DFT results

Calculations on BaBiO(BO3) (C2/m) with r²SCAN shifted to the HSE06 gap yield a refractive index at long wavelengths of 1.96, an electronic permittivity of 3.84, a refractive index at 589 nm of 2.01, a birefringence at long wavelengths of 0.096, a birefringence at 589 nm of 0.108 and a Abbe number of 28.
With r²SCAN+rVV10 shifted to the HSE06 gap, we obtain for C36H42O2 (P-1) a refractive index at long wavelengths of 1.85, an electronic permittivity of 3.43, a refractive index at 589 nm of 1.98, a birefringence at long wavelengths of 0.397, a birefringence at 589 nm of 0.594 and an onset of direct absorption at 1 per μm of 2.66 eV.
Calculations on AgPO3 (Pnma) with r²SCAN shifted to the HSE06 gap yield a refractive index at long wavelengths of 1.72, an electronic permittivity of 2.96, a refractive index at 589 nm of 1.74, a birefringence at long wavelengths of 0.060, a birefringence at 589 nm of 0.064 and a Abbe number of 49.
With r²SCAN shifted to the HSE06 gap, we obtain for SrIrF6 (R-3) a refractive index at long wavelengths of 1.57, an electronic permittivity of 2.47, a refractive index at 589 nm of 1.68, a birefringence at long wavelengths of 0.026, a birefringence at 589 nm of 0.127 and an onset of direct absorption at 1 per μm of 2.20 eV.
Calculations on ordered Rb0.5K1.5NaBi (P3m1) with r²SCAN+rVV10 shifted to the HSE06 gap yield a refractive index at long wavelengths of 2.84, an electronic permittivity of 8.04, a refractive index at 589 nm of 3.68, a birefringence at long wavelengths of 0.177, a birefringence at 589 nm of 0.456 and an onset of direct absorption at 1 per μm of 0.61 eV.
With r²SCAN+U+rVV10 shifted to the HSE06 gap, we obtain for RbLiFe2Br8 (C2/m) a refractive index at long wavelengths of 1.88, an electronic permittivity of 3.52, a refractive index at 589 nm of 1.99, a birefringence at long wavelengths of 0.029, a birefringence at 589 nm of 0.043 and a Abbe number of 7.7.
Calculations on Sr(PF6)Cl (R3m) with r²SCAN shifted to the HSE06 gap yield a refractive index at long wavelengths of 1.47, an electronic permittivity of 2.16, a refractive index at 589 nm of 1.48, a birefringence at long wavelengths of 0.032, a birefringence at 589 nm of 0.035 and a Abbe number of 75.
With r²SCAN+rVV10 shifted to the HSE06 gap, we obtain for AuAlTe2 (Cc) a refractive index at long wavelengths of 2.91, an electronic permittivity of 8.47, a refractive index at 589 nm of 3.34, a birefringence at long wavelengths of 0.243, a birefringence at 589 nm of 0.458 and an onset of direct absorption at 1 per μm of 2.24 eV.
Calculations on CsNa2Bi (P-3m1) with r²SCAN+rVV10 shifted to the HSE06 gap yield a refractive index at long wavelengths of 2.95, an electronic permittivity of 8.73, a refractive index at 589 nm of 3.24, a birefringence at long wavelengths of 0.105, a birefringence at 589 nm of 0.486 and an onset of direct absorption at 1 per μm of 0.65 eV.
With r²SCAN shifted to the HSE06 gap, we obtain for PdSeO3 (Pnma) a refractive index at long wavelengths of 2.26, an electronic permittivity of 5.10, a refractive index at 589 nm of 2.38, a birefringence at long wavelengths of 0.302, a birefringence at 589 nm of 0.362 and a Abbe number of 13.
With r²SCAN shifted to the HSE06 gap, we obtain for SrLaCuGaO5 (Cc) a refractive index at long wavelengths of 2.00, an electronic permittivity of 3.99, a refractive index at 589 nm of 2.07, a birefringence at long wavelengths of 0.185, a birefringence at 589 nm of 0.250 and a Abbe number of 17.
Calculations on TlAcO3 (P2_1/m) with r²SCAN shifted to the HSE06 gap yield a refractive index at long wavelengths of 2.02, an electronic permittivity of 4.10, a refractive index at 589 nm of 2.12, a birefringence at long wavelengths of 0.114, a birefringence at 589 nm of 0.115 and an onset of direct absorption at 1 per μm of 2.86 eV.